DFT results

[HSE06+D3] Bi7Cu8Au(P2Se6)8 in No. 5: calculated band gap = 0.70 eV
[r²SCAN+rVV10] NaBa3Hf3O8F3 in P4/nmm, no spin: calculated band gap = 3.99 eV
[r2SCAN meta-GGA] Cu7Si2 in No. 63: formation energy = -0.04 eV/atom
[r2SCAN meta-GGA] CuNb2O6 in Pbcn, (100) surface: adsorption energy of H on an anion = -1.11 eV
[r²SCAN+rVV10] Cu3Ga3Te4Se2(1 1 -1) in No. 5: surface energy = 0.50 J/m2
[HSEsol] Mg3V2O8 in No. 64: formation energy = -2.74 eV/atom
[r2SCAN meta-GGA] SiC in No. 160: density = 3.22 g/cm³, energy above competing phases = -298 meV/atom, cohesive energy = 6.44 eV/atom; vs experiment: SiC (phase not stated): density = 3.2 g/cm³ (fiber); SiC (β (cubic), F-43m): cohesive energy = 6.34 eV per atom
[r2SCAN meta-GGA] Zr36Au17C18P in No. 187: volume = 16.9 Å³/atom
[r2SCAN meta-GGA] Ba3Cu4Si2 in No. 65: formation energy = -0.15 eV/atom
[r²SCAN+rVV10] CsHf4Si6Te2 in No. 65: bulk modulus = 86 GPa
[r²SCAN+rVV10] CdIn4P4Se in R3m: formation energy = -0.42 eV/atom
[r²SCAN+U+rVV10] CaPbBi2Mn4Al2O16 in No. 1: shear modulus = 52 GPa, Young's modulus = 136 GPa
[r²SCAN+U] Li2Ni23O24 in No. 10: Young's modulus = 247 GPa
[r²SCAN+rVV10] HgF2 in P63mc, (11-20) surface (remark: a learned potential puts a cut that couldn't be used 0.15 J/m² lower): semilocal ionisation energy = 7.27 eV, semilocal electron affinity = 6.12 eV
[r²SCAN+U] Mo2O3 in No. 60: formation energy = -1.92 eV/atom
[r²SCAN+rVV10] K2AlBrCl4 in No. 57: net magnetic moment = 0.00 μB/atom
[r²SCAN+rVV10] Ba2La2Bi3 in No. 199: largest atomic moment = 0.22 μB, magnetisation = 0.04 T, size of the spin polarisation at Fermi level = 86 %, lead of parallel spins over the best other order = 12 meV per magnetic atom
[r²SCAN+rVV10] AgZn4S4Cl in P213: density = 4.44 g/cm³, energy above competing phases = 67 meV/atom, cohesive energy = 3.20 eV/atom
[the study of a defect (r²SCAN, along one configuration coordinate)] LiSrMgGaSe4 in No. 82, As_Se: room-temperature width of the acceptor's emission band = 0.42 eV, defect's Huang-Rhys factor = 23.7
[rev-vdW-DF2] Bi3Ga4S4 in No. 149: density = 5.55 g/cm³, energy above competing phases = 52 meV/atom
[r2SCAN meta-GGA] Zr4MnBi2 in I4/mcm, neutral Zr vacancy: change of the net moment by a vacancy = 1.75 μB
[r²SCAN+rVV10] ThZr4Ti2TcSe16 in No. 12: formation energy = -1.35 eV/atom
[r2SCAN meta-GGA] Sr4Ce4O11(O2) in Pm: net magnetic moment = 0.00 μB/atom
[r2SCAN meta-GGA] Cs3Sc2H9 in No. 167: bulk modulus = 13 GPa
[r2SCAN meta-GGA] NiAl6TiO12(0 1 0) in No. 2: surface energy = 1.66 J/m2
[r2SCAN meta-GGA] BaMn4FeGeP2 in No. 123 (remark: the magnetic order is undecided): largest atomic moment = 3.44 μB, magnetisation = 0.00 T, size of the spin polarisation at Fermi level = 0.00 %, lead of parallel spins over the best other order = -56 meV per magnetic atom
[r²SCAN+rVV10] Mg7Zn2As2Te6 in No. 164, neutral V_Te, at the Te-rich extreme: formation energy = 3.68 eV
[r2SCAN meta-GGA] MnAg5Sb2 in Pmm2: formation energy = 0.05 eV/atom
[RPBE] Ti5CN4(10-110) in No. 166: adsorption energy of whole NH3 in RPBE = -0.35 eV
[DFT (PBEsol)] VMo(2 1 0) in No. 221: work function = 4.20 eV
[r²SCAN+rVV10] Cs12Ag5BiCuTa5Te24 in No. 22: shear modulus = 5 GPa, Young's modulus = 14 GPa
[r2SCAN meta-GGA] Ba3HfO5 in No. 123: net magnetic moment = 0.00 μB/atom